DFT results

- WC-type ruthenium monoboride(11-20), 7.1 Å film: optPBE-vdW electronic DOS in a window of about ±0.2 eV centered on the Fermi energy 0.614 states/eV per atom
- Al1 Ge1 Ta4(1 0 0) (space group No. 97), 9.4 Å film: r2SCAN+D3(BJ) electronic DOS in a window of about ±0.2 eV centered on the Fermi energy 0.734 states/eV per atom
- N2 Sc1 Zr1(11-20) (space group No. 166), 4.8 Å film: WC electronic DOS in a window of about ±0.2 eV centered on the Fermi energy 0.351 states/eV per atom
- Nb1 Rh5(1 0 0) (space group No. 65), 5.7 Å film: HSE06 hybrid DFT electronic DOS in a window of about ±0.2 eV centered on the Fermi energy 1.030 states/eV per atom
- Ca1 Ga2 Ni2(1 0 0) (space group No. 129), 4.1 Å film: HISS (remark: doubtful) electronic DOS in a window of about ±0.2 eV centered on the Fermi energy 0.285 states/eV per atom
- BaIn4Sb2 (space group C2/m): mTASK electronic DOS in a window of about ±0.2 eV centered on the Fermi energy 0.225 states/eV per atom
- Al1 As1 Ga1 N1 (space group No. 31): HSE06 hybrid DFT electronic DOS in a window of about ±0.2 eV centered on the Fermi energy 0.053 states/eV per atom
- CaGa2Sn (space group Pnma), (100) surface, 10.7 Å film: GGA-PBEsol (remark: doubtful) electronic DOS in a window of about ±0.2 eV centered on the Fermi energy 0.343 states/eV per atom
- Al3 Pt4 Sc1(11-20) (space group No. 166), 10.7 Å film: GGA-PBEsol electronic DOS in a window of about ±0.2 eV centered on the Fermi energy 0.377 states/eV per atom
- Al1 O4 W1(1 0 0) (space group No. 65), 12.7 Å film: r2SCAN+SOC electronic DOS in a window of about ±0.2 eV centered on the Fermi energy 0.115 states/eV per atom
- B6 Sc1 V2(10-10) (space group No. 191), 13.6 Å film: HSEsol electronic DOS in a window of about ±0.2 eV centered on the Fermi energy 0.181 states/eV per atom
- Al1 Nb5(0 1 0) (space group No. 65), 20.4 Å film: rev-vdW-DF2 electronic DOS in a window of about ±0.2 eV centered on the Fermi energy 1.023 states/eV per atom
- α-chromium(3 1 1), 3.8 Å film: GGA-PBEsol (remark: doubtful) electronic DOS in a window of about ±0.2 eV centered on the Fermi energy 1.070 states/eV per atom, spin polarisation in the vicinity of the Fermi level 26.51 %, largest local magnetic moment (spin contribution) 1.512 Bohr magnetons
- Al1 C2 Hf1(1 1 0) (space group No. 123), 11.3 Å film: GGA-PBEsol electronic DOS in a window of about ±0.2 eV centered on the Fermi energy 0.591 states/eV per atom
- Mo1 Zr5 (space group No. 123): HSE06 hybrid DFT electronic DOS in a window of about ±0.2 eV centered on the Fermi energy 1.198 states/eV per atom
- Ba1 Ge1 In1(11-20) (space group No. 156), 11.4 Å film: mBEEF electronic DOS in a window of about ±0.2 eV centered on the Fermi energy 0.462 states/eV per atom
- Ag1 In4 Mg5(1 1 0) (space group No. 123), 4.6 Å film: r2SCAN meta-GGA electronic DOS in a window of about ±0.2 eV centered on the Fermi energy 0.418 states/eV per atom
- Ir1 Ta1, (101)-cut slab, about 11 Å thick ({210} on the underlying cubic axes), with Rh for the outermost Ir: r2SCAN meta-GGA electronic DOS in a window of about ±0.2 eV centered on the Fermi energy 0.847 states/eV per atom
- LaTi2Ga4 (space group I4/mmm), (100) surface, 3.4 Å film: HSE06 hybrid DFT electronic DOS in a window of about ±0.2 eV centered on the Fermi energy 1.227 states/eV per atom
- As2 Cu2 Y1(11-20) (space group No. 164), 4.0 Å film: HSE06 hybrid DFT electronic DOS in a window of about ±0.2 eV centered on the Fermi energy 0.465 states/eV per atom
- Ga1 In2 Mg1 (space group No. 119): r2SCAN+D4 electronic DOS in a window of about ±0.2 eV centered on the Fermi energy 0.355 states/eV per atom, average vF 13.12 10⁵ m/s
- Al5 Co4 Pd1(1 1 0) (space group No. 123), 4.0 Å film: GGA-PBEsol (remark: doubtful) electronic DOS in a window of about ±0.2 eV centered on the Fermi energy 1.276 states/eV per atom
- In2 Li3(10-11) (space group No. 166), 11.7 Å film: AM05 electronic DOS in a window of about ±0.2 eV centered on the Fermi energy 0.317 states/eV per atom
- ZrMoSi (space group Pnma), (100) surface, 13.9 Å film: r2SCAN meta-GGA electronic DOS in a window of about ±0.2 eV centered on the Fermi energy 0.550 states/eV per atom
- La1 Pd1 Sn1(10-10) (space group No. 189), 6.6 Å film: r2SCAN meta-GGA (remark: doubtful) electronic DOS in a window of about ±0.2 eV centered on the Fermi energy 0.684 states/eV per atom
- SrRuIrSi2 (space group I-4m2), (100) surface, 10.4 Å film: HSE06 hybrid DFT electronic DOS in a window of about ±0.2 eV centered on the Fermi energy 0.377 states/eV per atom
- Al1 Pd1 Y1(0 0 1) (space group No. 62), 15.3 Å film: r2SCAN+D3(BJ)-ATM electronic DOS in a window of about ±0.2 eV centered on the Fermi energy 0.574 states/eV per atom
- Ru1 Ta1 Zr1(1 0 0) (space group No. 107), 11.1 Å film: HSE06 hybrid DFT electronic DOS in a window of about ±0.2 eV centered on the Fermi energy 0.468 states/eV per atom
- Pt1 Se1 Te1 (space group No. 11): GGA-PBEsol electronic DOS in a window of about ±0.2 eV centered on the Fermi energy 0.351 states/eV per atom
- cesium hexabromotungstate(IV) (Cs2WBr6) (space group No. 225), (1 1 1) slab, 6.1 Å film: LDA+SOC electronic DOS in a window of about ±0.2 eV centered on the Fermi energy 1.130 states/eV per atom
- Ge1 Ni1 Ta2(0 1 0) (space group No. 11), 7.2 Å film: HISS+SOC electronic DOS in a window of about ±0.2 eV centered on the Fermi energy 0.577 states/eV per atom
- Au1 V8(1 1 0) (space group No. 139), 6.3 Å film: vdW-DF3-opt1 electronic DOS in a window of about ±0.2 eV centered on the Fermi energy 1.754 states/eV per atom